Computed values

Formula  Case  Theory  Remark  O 1s XPS binding energy shift (initial-state approximation) referenced to the mean of all O sites in the defect-free film [eV]  Defect-induced initial-state shift in the O 1s binding energy of the same atom [eV]
low-density amorphous structure of InGaZnO4 at 5.53 grams per cubic centimetre  O atom (bonded to 1 In, 1 Ga and 1 Zn; 3.62 Å from the defect) at an O vacancy holding one H (charge -1; as H on metal; the missing O was bonded to 1 In, 1 Ga and 2 Zn; nearest metals Zn at 1.9 Å, Ga at 1.9 Å, In at 2.3 Å, Zn at 2.4 Å and Ga at 3.5 Å)  DFT (r2SCAN)  not checked against measurements; a learned potential made the glass; it may ionize in a larger cell; metals trap two of the electrons, and in HSE06 such forms are almost never as stable as charge +1; without the cell's charged background, about 0.2 eV higher per unit of positive charge; with the core hole its sign may differ  -0.29  -0.08
amorphous In-Ga-Zn oxide (In:Ga:Zn = 5:1:3)  O atom (bonded to 2 In and 2 Zn; to 3 In and 1 Zn without the defect; 2.74 Å from the defect) at interstitial H (charge -1; as a hydroxyl; nearest metals Zn at 2.7 Å, In at 2.8 Å, In at 2.8 Å, In at 2.8 Å and Zn at 2.9 Å)  DFT (r2SCAN)  not checked against measurements; a learned potential made the glass; it may ionize in a larger cell; metals trap two of the electrons, and in HSE06 such forms are almost never as stable as charge +1; includes a lasting rearrangement of the glass; without the cell's charged background, about 0.2 eV higher per unit of positive charge; with the core hole its sign may differ  -0.94  -0.81
amorphous InGaZnO_x (In/Ga/Zn molar ratio 3/1/2)  O atom (bonded to 1 In and 2 Zn; 2.31 Å from the defect) at interstitial H (charge -1; as a hydroxyl; nearest metals Zn at 2.4 Å, Zn at 2.4 Å, Zn at 2.6 Å, In at 2.6 Å and In at 2.7 Å)  DFT (r2SCAN)  not checked against measurements; a learned potential made the glass; it may ionize in a larger cell; metals trap two of the electrons, and in HSE06 such forms are almost never as stable as charge +1; without the cell's charged background, about 0.2 eV higher per unit of positive charge; with the core hole its sign may differ  -0.32  -0.17
amorphous InGaZnO_x (In/Ga/Zn molar ratio 4/2/3)  O atom (bonded to 2 In, 1 Ga and 1 Zn; 3.72 Å from the defect) at an O vacancy holding two H (charge 0; as two H on metals; the missing O was bonded to 4 In; nearest metals In at 2.1 Å, In at 2.2 Å, In at 2.6 Å, In at 2.6 Å and In at 3.3 Å)  DFT (r2SCAN)  not checked against measurements; a learned potential made the glass; with the core hole its sign may differ  -0.57  -0.28
amorphous InGaZnO_x (In/Ga/Zn molar ratio 2/1/1)  O atom (bonded to 1 In and 4 Zn; 3.73 Å from the defect) at an O vacancy (charge 0; the missing O was bonded to 2 In and 1 Ga; nearest metals Ga at 1.6 Å, In at 1.9 Å, In at 2.6 Å, Zn at 2.7 Å and Zn at 2.9 Å)  DFT (r2SCAN)  not checked against measurements; a learned potential made the glass; with the core hole its sign may differ  -0.21  -0.09
amorphous InGaZnO_x (In/Ga/Zn molar ratio 1/2/1)  O atom (of a hydroxyl; neighbours Ga at 1.89 Å (which has 4 O), Ga at 2.19 Å (5 O); H at 0.999 Å; 1.0 Å from the defect) at an O vacancy holding two H (charge +2; as one H on metal and a hydroxyl; the missing O was bonded to 1 In, 2 Ga and 1 Zn; nearest metals Ga at 1.7 Å, Ga at 2.2 Å, In at 2.4 Å, Zn at 2.5 Å and Zn at 3.6 Å)  DFT (r2SCAN)  not checked against measurements; a learned potential made the glass; without the cell's charged background, about 0.2 eV higher per unit of positive charge; with the core hole its sign may differ  0.44  0.67
amorphous InGaZnO_x (In/Ga/Zn molar ratio 2/1/2)  O atom (bonded to 2 In and 2 Zn; 3.60 Å from the defect) at interstitial H (charge +1; as a hydroxyl; nearest metals Zn at 2.5 Å, Zn at 2.6 Å, In at 2.8 Å, Zn at 2.9 Å and Zn at 3.0 Å)  DFT (r2SCAN)  not checked against measurements; a learned potential made the glass; without the cell's charged background, about 0.2 eV higher per unit of positive charge; with the core hole its sign may differ  0.20  0.06
amorphous In-Ga-Zn oxide (In:Ga:Zn = 10:1:1)  O atom (bonded to 3 In and 1 Ga; 2.92 Å from the defect) at an O vacancy holding one H (charge -1; as H on metal; the missing O was bonded to 4 In; nearest metals In at 1.7 Å, In at 1.9 Å, In at 2.2 Å, In at 3.1 Å and In at 3.7 Å)  DFT (r2SCAN)  not checked against measurements; a learned potential made the glass; it may ionize in a larger cell; metals trap two of the electrons, and in HSE06 such forms are almost never as stable as charge +1; without the cell's charged background, about 0.2 eV higher per unit of positive charge; with the core hole its sign may differ  0.24  -0.07